Crystal	Case	Theory	Remark	Result
F_O-doped Zn₂SnO₄ (P₄₁₂₂) at 3.12% site fraction, 1.5×10²¹ F/cm³	supercell with periodic neutral dopants, first shell 3 Zn and 1 Sn, lattice vectors of the undoped host (r2SCAN), local symmetry 1, scalar-relativistic (no SOC)	LAK on r2SCAN geometries	the same calculation in HSE06 missed its lab check; another form is close in energy, and other methods may prefer it	Burstein–Moss shift of the undoped host at the same electron concentration in the rigid-band approximation 1.357 eV; m*_opt (undoped host, rigid bands, same electron concentration) 0.466 m_0; unscreened plasmon energy of the undoped host at matched electron density in the rigid-band approximation (RBA) 2.14 eV
P42/mnm phase of SnO₂ in which arsenic substitutes for 2.08% of the tin atoms (5.7×10²⁰ dopants per cm³)	neutral dopants in a periodic supercell, undoped r2SCAN lattice parameters, without SOC	LAK on r2SCAN geometries	the same calculation in HSE06 missed its lab check	Burstein–Moss shift of the undoped host at the same electron concentration in the rigid-band approximation 0.990 eV; m*_opt (undoped host, rigid bands, same electron concentration) 0.350 m_0; unscreened plasmon energy of the undoped host at matched electron density in the rigid-band approximation (RBA) 1.50 eV
Al_Cd-doped wurtzite CdSe (P63mc, 6.25% of Cd sites, 1.1×10²¹ cm⁻³)	periodic doping, neutral charge state, lattice vectors held at pristine r2SCAN+rVV10 values, SOC off	TASK on r2SCAN geometries	the same calculation in HSE06 missed its lab check	Burstein–Moss shift of the undoped host at the same electron concentration in the rigid-band approximation 1.403 eV; m*_opt (undoped host, rigid bands, same electron concentration) 0.474 m_0; unscreened plasmon energy of the undoped host at matched electron density in the rigid-band approximation (RBA) 1.79 eV
calcium-doped InAs (F-43m) with a dopant concentration of 5.6×10²⁰ atoms/cm³ (3.12% of the indium replaced)	periodic doping, neutral charge state, lattice vectors held at pristine r2SCAN+rVV10 values, SOC off	TASK on r2SCAN geometries	the same calculation in HSE06 missed its lab check	absorption-edge blueshift of the pristine host in the rigid-band approximation (RBA) at equivalent hole doping 0.365 eV; optical effective mass m*_opt (undoped host, rigid bands, same hole concentration) 0.460 m_0; rigid-band unscreened plasma energy of the pristine host at equal hole density 1.29 eV
crystalline ZnTe (F-43m) containing 6.25 Cl_Te impurities per hundred Te sites (1.1×10²¹ cm⁻³)	periodic doping, neutral charge state, lattice vectors held at pristine r2SCAN+rVV10 values, SOC off	LAK on r2SCAN geometries	the same calculation in HSE06 missed its lab check; the sampled k-points may miss some valleys	blue shift of the absorption edge of the undoped host at the same electron concentration in jellium 0.624 eV; optical mass of the pristine host at the same free-electron density with compensating jellium 0.290 m_0; unscreened plasma energy E_p of the undoped host with an equal conduction-electron density on a uniform positive background 2.30 eV
W_Zn-doped Zn₂SnO₄ (P₄₁₂₂) at 6.25% site fraction, 1.5×10²¹ W/cm³	charge-neutral periodic doping, site bonded to 6 oxygen atoms, cell fixed to the undoped r2SCAN lattice, dopant site symmetry 2, no spin-orbit interaction	HSE06 on r2SCAN geometries	this method missed its lab check	Burstein–Moss shift of the undoped host at the same electron concentration in the rigid-band approximation 1.384 eV; m*_opt (undoped host, rigid bands, same electron concentration) 0.454 m_0; unscreened plasmon energy of the undoped host at matched electron density in the rigid-band approximation (RBA) 2.17 eV
aluminum-doped ZnTe (F-43m) with a dopant concentration of 5.6×10²⁰ atoms/cm³ (3.12% of the zinc replaced)	periodic doping, neutral charge state, lattice vectors held at pristine r2SCAN+rVV10 values, SOC off	HSE06 on r2SCAN geometries	this method missed its lab check; the sampled k-points may miss some valleys	blue shift of the absorption edge of the undoped host at the same electron concentration in jellium 0.664 eV; optical mass of the pristine host at the same free-electron density with compensating jellium 0.244 m_0; unscreened plasma energy E_p of the undoped host with an equal conduction-electron density on a uniform positive background 1.77 eV
cubic ZnS (F-43m) with Cl on 6.25% of the S sites (1.6×10²¹ cm⁻³)	periodic array of neutral dopants, at the undoped r2SCAN lattice, no spin-orbit coupling	TASK on r2SCAN geometries	the same calculation in HSE06 missed its lab check; the sampled k-points may miss some valleys	blue shift of the absorption edge of the undoped host at the same electron concentration in jellium 1.027 eV; optical mass of the pristine host at the same free-electron density with compensating jellium 0.485 m_0; unscreened plasma energy E_p of the undoped host with an equal conduction-electron density on a uniform positive background 2.13 eV